{"compound": "hexagonal HfNb2S3", "space_group": "P-62m, No. 189", "method": "r2SCAN", "shear modulus [GPa]": 105, "Young's modulus [GPa]": 263}
{"compound": "tetragonal SrBeSiO4", "space_group": "P4122, No. 91", "method": "r2SCAN", "shear modulus [GPa]": 70, "Young's modulus [GPa]": 178}
{"compound": "W4Re", "space_group": "I4/mmm", "method": "PBEsol", "shear modulus [GPa]": 153, "Young's modulus [GPa]": 398}
{"compound": "monoclinic Ba11SnO12", "space_group": "Cm, No. 8", "method": "PBEsol", "shear modulus [GPa]": 30, "Young's modulus [GPa]": 79}
{"compound": "hexagonal LuYO3", "space_group": "P63/mmc, No. 194", "method": "r2SCAN", "shear modulus [GPa]": 67, "Young's modulus [GPa]": 176}
{"compound": "cubic Ti3MoN", "space_group": "Pm-3m, No. 221", "method": "r2SCAN", "shear modulus [GPa]": 81, "Young's modulus [GPa]": 214}
{"compound": "In3GaN4", "space_group": "Pmn21", "method": "r2SCAN", "shear modulus [GPa]": 67, "Young's modulus [GPa]": 176}
{"compound": "hexagonal lutetium orthoborate (LuBO3)", "space_group": "P63/m, No. 176", "method": "r2SCAN", "shear modulus [GPa]": 77, "Young's modulus [GPa]": 201}
{"compound": "rhombohedral La2H4Br", "space_group": "R-3m, No. 166", "method": "r2SCAN+rVV10", "shear modulus [GPa]": 39, "Young's modulus [GPa]": 96}
{"compound": "monoclinic NaTh2B3N6", "space_group": "C2/c, No. 15", "method": "PBEsol", "shear modulus [GPa]": 57, "Young's modulus [GPa]": 151}
{"compound": "YSc3O", "space_group": "P21/c", "method": "r2SCAN", "shear modulus [GPa]": 43, "Young's modulus [GPa]": 107}
{"compound": "Pd3In7", "space_group": "Im-3m", "method": "r2SCAN", "shear modulus [GPa]": 43, "Young's modulus [GPa]": 111}
{"compound": "orthorhombic ScTi3V4W4B8C4", "space_group": "Pmm2, No. 25", "method": "r2SCAN", "shear modulus [GPa]": 200, "Young's modulus [GPa]": 487}
{"compound": "orthorhombic ordered Mg0.6Zn0.4InNS", "space_group": "Pmc21, No. 26", "method": "r2SCAN", "shear modulus [GPa]": 38, "Young's modulus [GPa]": 100}
{"compound": "rhombohedral HfAl", "space_group": "R-3m, No. 166", "method": "r2SCAN", "shear modulus [GPa]": 98, "Young's modulus [GPa]": 232}
{"compound": "tetragonal GaAlTeO6", "space_group": "P42nm, No. 102", "method": "r2SCAN", "shear modulus [GPa]": 130, "Young's modulus [GPa]": 325}
{"compound": "tetragonal perovskite strontium tantalum oxynitride", "method": "r2SCAN", "shear modulus [GPa]": 133, "Young's modulus [GPa]": 325}
{"compound": "trigonal Ti4Al2O", "space_group": "P-3m1, No. 164", "method": "r2SCAN", "shear modulus [GPa]": 87, "Young's modulus [GPa]": 215}
{"compound": "monoclinic Co3Ni5", "space_group": "P2/m, No. 10", "method": "r2SCAN", "shear modulus [GPa]": 102, "Young's modulus [GPa]": 265}
{"compound": "BaEuFe2O5", "space_group": "P4/mmm", "method": "r2SCAN", "shear modulus [GPa]": 72, "Young's modulus [GPa]": 183}
{"compound": "trigonal BaCuSi2BS7", "space_group": "P31, No. 144", "method": "r2SCAN", "shear modulus [GPa]": 29, "Young's modulus [GPa]": 74}
{"compound": "cubic Ca4SbTe3", "space_group": "Pm-3m, No. 221", "method": "r2SCAN", "shear modulus [GPa]": 17, "Young's modulus [GPa]": 44}
{"compound": "HfZrO4", "space_group": "P-1", "method": "r2SCAN", "shear modulus [GPa]": 98, "Young's modulus [GPa]": 251}
{"compound": "orthorhombic ZrNi3Be2", "space_group": "Cmmm, No. 65", "method": "LDA", "shear modulus [GPa]": 78, "Young's modulus [GPa]": 206}
{"compound": "hexagonal Ti2Ta5V2Ge3C6", "space_group": "P63/mmc, No. 194", "method": "r2SCAN", "shear modulus [GPa]": 118, "Young's modulus [GPa]": 301}
{"compound": "monoclinic Ti5SnN", "space_group": "C2/m, No. 12", "method": "r2SCAN", "shear modulus [GPa]": 64, "Young's modulus [GPa]": 167}
{"compound": "hexagonal Ti5Zn2GaN2", "space_group": "P-6m2, No. 187", "method": "r2SCAN", "shear modulus [GPa]": 89, "Young's modulus [GPa]": 221}
{"compound": "orthorhombic La2MoN3", "space_group": "Immm, No. 71", "method": "r2SCAN", "shear modulus [GPa]": 80, "Young's modulus [GPa]": 205}
{"compound": "trigonal Ti7BeB8C2", "space_group": "P-3m1, No. 164", "method": "r2SCAN", "shear modulus [GPa]": 183, "Young's modulus [GPa]": 418}
{"compound": "hexagonal Sc3InO", "space_group": "P63/mmc, No. 194", "method": "r2SCAN", "shear modulus [GPa]": 66, "Young's modulus [GPa]": 162}
{"compound": "HfZr3Si8", "space_group": "Pmm2", "method": "r2SCAN", "shear modulus [GPa]": 101, "Young's modulus [GPa]": 242}
{"compound": "rhombohedral Cd2In3Sn3O12", "space_group": "R3, No. 146", "method": "PBEsol", "shear modulus [GPa]": 53, "Young's modulus [GPa]": 142}